First-principles data

Within DFT (PBE), Cu₂AlSn in P-6m2 (remark: doubtful) is found to have a mean density of states in a window of roughly ±0.4 eV centred on EF of 0.329 states/eV per atom. Within DFT (PBE), a sheet of CoSBr is found to have a mean density of states in a window of roughly ±0.4 eV centred on EF of 0.338 states/eV per atom. BaCaPd₄As₄ in I4/mmm was studied in DFT (PBEsol), where its mean density of states in a window of roughly ±0.4 eV centred on EF equals 0.435 states/eV per atom and its energy relative to the composition-weighted average of BaPd₂As₂ and CaPd₂As₂ in their P4/mmm forms equals 16.74 meV/atom. Within DFT-LDA, NbWSe₄ in P-6m2 is found to have a mean density of states in a window of roughly ±0.4 eV centred on EF of 0.388 states/eV per atom. Within DFT (r2SCAN), C substituting for N in HfZrN2 in P-6m2 (5.56% C) is found to have a mean density of states in a window of roughly ±0.4 eV centred on EF of 0.243 states/eV per atom. Within DFT-LDA, LuPdIn in P-62m is found to have a mean density of states in a window of roughly ±0.4 eV centred on EF of 0.575 states/eV per atom. Within DFT-LDA, a neutral interstitial oxygen atom in Zr₄C₃N in R-3m (32-atom host supercell) is found to have a mean density of states in a window of roughly ±0.4 eV centred on EF of 0.199 states/eV per atom. Within DFT (r2SCAN), nitrogen at the sulfur position in Rh₃Pb₂S₂ in R-3m (site fraction 1/8) is found to have a mean density of states in a window of roughly ±0.4 eV centred on EF of 0.458 states/eV per atom. CdAu₃P₆ in C2 was studied in PBE+D3, where its mean density of states in a window of roughly ±0.4 eV centred on EF equals 0.271 states/eV per atom. Within DFT (PBE), silver at the magnesium position in Mg₂CdAs₂ in P-4m2 (with 25% silver) is found to have a mean density of states in a window of roughly ±0.4 eV centred on EF of 0.230 states/eV per atom. Within SCAN, a neutral Zr vacancy (site 1 of 2) in ZrTiN2 in Cmmm (32-atom cell) is found to have a mean density of states in a window of roughly ±0.4 eV centred on EF of 0.361 states/eV per atom. Within DFT (PBEsol), antimony at the tin position in AgCuNiSn in F-43m (site fraction 1/8) is found to have a mean density of states in a window of roughly ±0.4 eV centred on EF of 0.400 states/eV per atom. Zirconium at the strontium position in B2 SrCd (with 3.7% zirconium) was studied in WC, where its mean density of states in a window of roughly ±0.4 eV centred on EF equals 0.670 states/eV per atom. Within DFT (PBEsol), Y substituting for Zr in a sheet of ZrSeTe (14.3% Y) is found to have a mean density of states in a window of roughly ±0.4 eV centred on EF of 0.196 states/eV per atom. Within PBE+D3(BJ), a neutral Nb-on-Te antisite (site 2 of 4) in Ta2NbSe2Te4 in Cm (27-atom cell) is found to have a mean density of states in a window of roughly ±0.4 eV centred on EF of 0.464 states/eV per atom. A neutral Cu interstitial in 1T-TiSe2 in P-3m1 (under -3.6% of biaxial strain in the (0001) plane, 27-atom cell) was studied in PBE+D3(BJ), where its mean density of states in a window of roughly ±0.4 eV centred on EF equals 0.379 states/eV per atom.